crystal, symmetry, case, functional, remark, result
HfZrO4, P21, "N on O's site, an ordered alloy, on the 2a site with 2 Zr + 1 Hf + 1 O neighbours at a mean 2.21 Å", DFT-HSE06, a charge may not be stable; an unsure finite-size correction; the carriers may be the host's own; the host's gap may be too narrow; not checked against measurements, transition level above valence band (+5/+4) 0.15 eV; transition level below conduction band (+5/+4) 5.59 eV
GaAl7N8, Cm, "zinc interstitial defect (Zn(i)), chemically ordered alloy", r2SCAN with HSE06 band edges, a lower state may be missing; the host's gap may be too narrow, transition level above valence band (+2/0) 3.79 eV; transition level below conduction band (+2/0) 1.44 eV
vanadium on Mo's site in free-standing monolayer 2H-MoS2, -, -, r2SCAN+rVV10 + SOC, such values missed their lab check, transition level above valence band (+1/0) -0.26 eV; transition level below conduction band (+1/0) 1.99 eV; transition level relative to the vacuum level (+1/0) -6.38 eV; transition level above valence band (0/-1) 0.58 eV; transition level below conduction band (0/-1) 1.15 eV; transition level relative to the vacuum level (0/-1) -5.55 eV
α-quartz SiO2, -, "phosphorus dopant on an oxygen site (P(O)), total magnetization (μB): 1 for q = +2, 2 for q = +1, metastable minimum for q = +2", DFT-HSE06, it has rearranged away from the named sites; the spin is unsure, transition level above valence band (+2/+1) 1.60 eV; transition level below conduction band (+2/+1) 6.23 eV
GaN, -, lanthanum dopant on a gallium site (La(Ga)), G₀W₀@r2SCAN + r2SCAN relaxation energies, less sure for a partly filled d or f shell; the host's gap may be too narrow; not converged with the cell's size; not checked against measurements, transition level above valence band (+1/0) 0.15 eV
rutile SnO2, P42/mnm, Re on Sn's site, DD-RSH-CAM, "spin-orbit coupling matters here, and is left out; less sure for a partly filled d or f shell; the host's gap may be too wide", transition level above valence band (+3/+2) 0.99 eV; transition level below conduction band (+3/+2) 3.15 eV; transition level above valence band (+2/+1) 2.36 eV; transition level below conduction band (+2/+1) 1.78 eV; transition level above valence band (+1/0) 3.04 eV; transition level below conduction band (+1/0) 1.10 eV
beta-Si3N4, -, "boron dopant on a nitrogen site (B(N)), 2c site, 3-fold coordinated by silicon, average site–Si distance 1.73 Å", r2SCAN with HSE06 band edges, the host's gap may be too narrow, transition level above valence band (+2/+1) 0.39 eV; transition level below conduction band (+2/+1) 5.38 eV; transition level above valence band (+1/0) 1.00 eV; transition level below conduction band (+1/0) 4.77 eV; transition level above valence band (0/-1) 3.58 eV; transition level below conduction band (0/-1) 2.19 eV
InAs, -, sodium interstitial defect (Na(i)), r2SCAN+rVV10 with HSE06 band edges + a hydrogenic model with r2SCAN's band mass, "a lower state may be missing; spin-orbit coupling matters here, and is left out; this method missed its lab check", transition level above valence band (+1/0) 0.42 eV; transition level below conduction band (+1/0) 0.00 eV
normal spinel MgAl2O4, -, boron dopant on an oxygen site (B(O)), r2SCAN with HSE06 band edges, an unsure finite-size correction; the host's gap may be too narrow, transition level above valence band (+5/+3) 2.39 eV; transition level below conduction band (+5/+3) 4.79 eV; transition level above valence band (+3/+2) 3.76 eV; transition level below conduction band (+3/+2) 3.43 eV
monoclinic HfO2, -, silicon dopant on a hafnium site (Si(Hf)), G₀W₀@r2SCAN + r2SCAN relaxation energies, the host's gap may be too narrow; not converged with the cell's size; not checked against measurements, transition level above valence band (-1/-2) 5.13 eV
interstitial O in amorphous In-Ga-Zn oxide (In:Ga:Zn = 2:1:2), -, "at a site where it rests at charge 0 as a peroxide ion, with O bonded to Zn at 1.99 Å, Zn at 1.99 Å, and O bonded to Zn at 1.96 Å, In at 2.24 Å", DFT-r2SCAN, "a learned potential made the glass; not checked against measurements, and a related check on crystals missed; one site in one model", transition level above valence band (0/-2) 0.78 eV
monoclinic ZrO2, P2_1/c, "ruthenium dopant on a zirconium site (Ru(Zr)), most favourable atomic arrangement for each defect charge", DFT-HSE06, not checked against measurements, transition level above valence band (0/-1) 2.77 eV; pressure coefficient of the transition level's height above the valence band (0/-1) 9 meV/GPa; pressure coefficient of the transition level's depth below the conduction band (0/-1) -13 meV/GPa